Simulation summary

DFT-r2SCAN run on Rb₂YBiS₄ [P2/m, no. 10] finished: harmonic mean of the directional hole effective masses = 0.593 m0, G_VRH = 26.60 GPa, modulus of elasticity (Hill average) = 66.50 GPa, Poisson's ratio from the Hill-averaged bulk and shear moduli = 0.250, polycrystalline longitudinal elastic wave velocity v_l = 4.258 km s⁻¹
r2SCAN+D3(BJ) run on C₆H₆In₂F₂S₄ [P-1, no. 2], at 1 gigapascals (remark: doubtful) finished: harmonic mean of the directional hole effective masses = 3.393 m0
DFT-r2SCAN run on A-lanthana, strained +3% in shear between [1-100] and [0001] (remark: doubtful) finished: harmonic mean of the directional hole effective masses = 1.625 m0
DFT-r2SCAN run on MgZn4S3Se2 [R3m] finished: harmonic mean of the directional hole effective masses = 0.427 m0, G_VRH = 29.52 GPa, modulus of elasticity (Hill average) = 77.45 GPa, stiffness matrix element C11 = 116.2 GPa, stiffness matrix element C12 = 48.24 GPa
DFT-PBEsol run on zincblende cadmium selenide [F-43m, no. 216], under biaxial strain of +1.6% in the (110) plane finished: harmonic mean of the directional hole effective masses = 0.122 m0, E(ε) − E(0) = 3.300 meV atom⁻¹, ⟨σ_∥⟩ (tension positive) = 1.261 GPa [lab value: unstrained CdSe (P63mc): hole mass = 0.6 m_e]
LDA (VWN) run on YSeCl [Pmmn, no. 59] (remark: doubtful) finished: harmonic mean of the directional hole effective masses = 0.657 m0
DFT-PBEsol run on BeZn₄S₃Se₂ [I-4m2, no. 119] finished: harmonic mean of the directional hole effective masses = 0.359 m0, G_VRH = 36.31 GPa, modulus of elasticity (Hill average) = 93.51 GPa, stiffness matrix element C11 = 129.4 GPa, stiffness matrix element C12 = 30.27 GPa
TM run on Sn2H2Cl4 [P21/c], at 1 GPa finished: harmonic mean of the directional hole effective masses = 1.800 m0